Simulation summary

* Au (gold), neutral single vacancy (v_Au), 27 atoms per supercell, pure elements as reference: SevenNet-l3i5 (machine-learned potential) formation energy E_f 0.43 eV; vs experimental value: Au (Fm-3m): vacancy formation energy = 0.97 eV (mean of at least ten determinations)
* Li8PbO6 (octalithium plumbate) (R-3, no. 148), neutral missing O atom (v_O), 30 atoms per supercell, pure elements as reference: vdW-DF-cx formation energy E_f 3.56 eV
* HfZr3CN3 (R3m, no. 160), neutral missing Zr atom (v_Zr) (site 2 of 3), 32 atoms per supercell, pure elements as reference: PET-OMAD-S (machine-learned potential) formation energy E_f 5.45 eV
* ordered ZnSe0.5Te0.5 (Cm, no. 8), neutral Se antisite on the Te site (Se_Te), (11-20) biaxial strain ε = -1.5%, 32-atom cell, relative to the pure elements: MACE-MPA-0 (machine-learned potential) formation energy E_f -0.60 eV
* ordered Mg0.5Hg0.5S (R3m, no. 160), neutral missing S atom (v_S) (next to 1 Hg and 3 Mg), 28 atoms per supercell, pure elements as reference: PBE formation energy E_f 2.32 eV
* W2GeSiO8 (Pmmm), neutral W vacancy (site 2 of 2), 36-atom cell, from the pure elements: PBE formation energy E_f -0.44 eV
* W2SSeTe2 (P3m1, no. 156), neutral missing W atom (v_W) (next to 3 S and 3 Te), 24 atoms per supercell, pure elements as reference: optB88-vdW (remark: doubtful: it includes the strain energy of another functional's geometry) formation energy E_f 2.62 eV
* Pb2AlNbO6 (Pm, no. 6), neutral H interstitial defect (H_i), 30 atoms per supercell, pure elements as reference: r2SCAN formation energy E_f 1.33 eV
* rock-salt NbC (Fm-3m), neutral N interstitial, 54-atom cell, C-rich: PBEsol (remark: doubtful) formation energy E_f 3.36 eV
* In5AlN2Sb4 (Pm, no. 6), neutral missing N atom (v_N) (site 1 of 2), 24 atoms per supercell, pure elements as reference: LDA (remark: doubtful: it includes the strain energy of another functional's geometry) formation energy E_f 0.34 eV
* Hf3S4Se2 (P-3m1, no. 164), neutral Cu interstitial defect (Cu_i), 36 atoms per supercell, pure elements as reference: PBE+D3(BJ) formation energy E_f 0.33 eV
* Ga5Al2As7 (Cm, no. 8), neutral missing As atom (v_As) (site 2 of 7), 42 atoms per supercell, pure elements as reference: LDA (remark: doubtful: it includes the strain energy of another functional's geometry) formation energy E_f 3.42 eV
* ordered AlP0.5Sb0.5 (R3m, no. 160), neutral missing Al atom (v_Al) (next to 1 P and 3 Sb), 28 atoms per supercell, pure elements as reference: SevenNet-0+D3(BJ) (machine-learned potential) formation energy E_f 0.94 eV
* CrN (I4/mmm), neutral Cr vacancy, 32-atom cell, Cr-rich: PET-OMat-S (machine-learned potential) formation energy E_f 0.89 eV
* NbO (niobium monoxide) (Pm-3m, no. 221), neutral missing O atom (v_O), 24-atom supercell, O-rich conditions: PBE (remark: doubtful: it includes the strain energy of another functional's geometry) formation energy E_f 5.60 eV
* FeCoPtNi (P4/mmm, no. 123), neutral Pt antisite on the Fe site (Pt_Fe), 32 atoms per supercell, pure elements as reference: PBE formation energy E_f 0.41 eV
* ordered Sn0.5Si0.5O2 (P-42_1m, no. 113), neutral missing O atom (v_O) (3-fold site), 24 atoms per supercell, pure elements as reference: PBE (remark: doubtful: it includes the strain energy of another functional's geometry) formation energy E_f 3.55 eV
* LaAlO3 (lanthanum aluminate) (Imma, no. 74), neutral missing La atom (v_La), 40 atoms per supercell, pure elements as reference: MACE-MPA-0 (machine-learned potential) formation energy E_f 11.42 eV
* Ge5Si9 (R3m, no. 160), neutral missing Ge atom (v_Ge) (site 2 of 5), 42-atom supercell, Si-rich conditions: PBEsol (remark: doubtful) formation energy E_f 2.76 eV
* MgZn5O6 (R3, no. 146), neutral missing Zn atom (v_Zn) (site 1 of 3), 24 atoms per supercell, pure elements as reference: MACE-MPA-0 (machine-learned potential) formation energy E_f 4.79 eV
* Cu2Cd3Sn3O8 (C2, no. 5), neutral missing Sn atom (v_Sn) (site 1 of 2), 32 atoms per supercell, pure elements as reference: r2SCAN+D3(BJ)-ATM (remark: doubtful: it includes the strain energy of another functional's geometry) formation energy E_f 1.09 eV
* K2Sb2HfS6 (P-3), neutral S interstitial, 33-atom cell, from the pure elements: PBEsol formation energy E_f 0.72 eV
* CuAu-I Ga0.5Al0.5As, neutral As self-interstitial (As_i), 32 atoms per supercell, pure elements as reference: PBE formation energy E_f 3.52 eV
* CsNaH2O2 (Pm), neutral O vacancy (6-fold site), 48-atom cell, from the pure elements: PBEsol (remark: doubtful: it includes the strain energy of another functional's geometry) formation energy E_f 3.66 eV
* CsCl-type ruthenium aluminide, neutral Al antisite on the Ru site (Al_Ru), 32-atom supercell, Al-rich conditions: TPSS (remark: doubtful: it includes the strain energy of another functional's geometry) formation energy E_f -1.11 eV
* WMoSSe3 (P3m1, no. 156), neutral S antisite on the W site (S_W), 24 atoms per supercell, pure elements as reference: PBE+D3(BJ) formation energy E_f 5.50 eV
* PdTaNbS6 (Cm, no. 8), neutral missing S atom (v_S) (site 1 of 6), 27 atoms per supercell, pure elements as reference: PBE+D3(BJ) formation energy E_f 2.75 eV
* ordered In0.4Al0.6Sb (P1, no. 1), neutral missing Al atom (v_Al) (site 3 of 3), 30 atoms per supercell, pure elements as reference: PBE (remark: doubtful) formation energy E_f 2.21 eV
* BiSb7 (R3m, no. 160), neutral missing Sb atom (v_Sb) (site 2 of 3), 32-atom supercell, Sb-rich conditions: PBE+D3(BJ) (remark: doubtful: it includes the strain energy of another functional's geometry) formation energy E_f 1.96 eV
* MoN (molybdenum mononitride) (P3m1, no. 156), neutral missing Mo atom (v_Mo), 36-atom supercell, N-rich conditions: PBEsol formation energy E_f -1.77 eV
* tetradymite-type Sb2SeTe2 (R-3m), neutral Te-on-Se antisite, under +2% of biaxial strain in the (0001) plane, 35-atom cell, from the pure elements: PBE+D3(BJ) formation energy E_f 0.42 eV
* LiCuO (C2/m, no. 12), neutral Cu antisite on the Li site (Cu_Li) (5-fold site), 24 atoms per supercell, pure elements as reference: SevenNet-l3i5 (machine-learned potential) formation energy E_f 1.68 eV